Task: estimate the HSE06 result for an Au_C center in 3C-silicon carbide [No. 216] (charge +1) (remark: rough, as its electronic state depends on the k-points).
Answer: gold–silicon distance for the 3 closest silicon neighbors 2.31 angstrom and d(Au–Si) for the 4th nearest Si atom 2.32 angstrom